Simulation summary

r²SCAN gives ordered Cs<sub>0.5</sub>K<sub>0.5</sub>B<sub>4</sub>O<sub>6</sub>F (P321) an electron effective mass in the ab plane of 0.60 m_e and a m<sub>e</sub>*[001] of 0.48 m_e.

r2SCAN+rVV10 predicts that HgGeAsBr (P3m1) has an electron effective mass in the ab plane of 0.32 m_e and a m<sub>e</sub>*[001] of 0.44 m_e.

r2SCAN+rVV10 gives InSiSe<sub>3</sub> (C2/m) an effective electron mass in the b direction of 0.14 m_e, a m<sub>e</sub>* (15° from [101]) of 0.56 m_e and a m<sub>e</sub>* (2° from [10−1]) of 1.4 m_e.

r2SCAN+rVV10 predicts that Tl2TaBr4Cl2 (C2/m) has an effective mass of electrons in the [10−1] direction of 3.1 m_e, an electron mass 25° off the ab-plane normal of 6.1 m_e and an effective electron mass in the b direction of 8.6 m_e.

r2SCAN+U+rVV10 predicts that Na<sub>2</sub>CdMnBr<sub>6</sub> (R3) has an electron effective mass in the ab plane of 0.45 m_e and a m<sub>e</sub>*[001] of 0.36 m_e.

r2SCAN+rVV10 predicts that Ba<sub>2</sub>CuAgSb<sub>2</sub> (P-6m2) has an electron effective mass in the ab plane of 0.35 m_e and a m<sub>e</sub>*[001] of 1.4 m_e.

r2SCAN+rVV10 gives Nd<sub>3</sub>AlS<sub>6</sub> (Cmc2<sub>1</sub>) a conduction-band effective mass along a of 0.35 m_e, an effective electron mass in the b direction of 1.6 m_e and a m<sub>e</sub>*[001] of 2.9 m_e.

r2SCAN+rVV10 gives Ag<sub>2</sub>Cu<sub>2</sub>Cl<sub>5</sub> (P2<sub>1</sub>/m) an effective electron mass in the b direction of 3.9 m_e, an effective mass of electrons at an angle of 9° to the crystallographic a axis of 7.1 m_e and an electron mass 9° off the ab-plane normal of 29 m_e.

r²SCAN predicts that Ba3Mg2Cu2P4 (P-3m1) has an electron effective mass in the ab plane of 0.54 m_e and a m<sub>e</sub>*[001] of 5.8 m_e.

r2SCAN+rVV10 gives K<sub>2</sub>PdPo<sub>2</sub> (Immm) an effective electron mass in the b direction of 0.21 m_e, a conduction-band effective mass along a of 0.23 m_e and a m<sub>e</sub>*[001] of 8.0 m_e.

r2SCAN+rVV10 predicts that C10H10CoI (Cmcm) has a conduction-band effective mass along a of 0.75 m_e, an effective electron mass in the b direction of 2.6 m_e and a m<sub>e</sub>*[001] of 4.4 m_e.

r2SCAN+rVV10 predicts that Sc(NH<sub>3</sub>)Br<sub>3</sub> (P-1) has a m<sub>e</sub>* (16° from [11−1]) of 3.6 m_e, a m<sub>e</sub>* (11° from [1−1−1]) of 11 m_e and an effective mass of electrons at an angle of 22° to the crystallographic a axis of 12 m_e.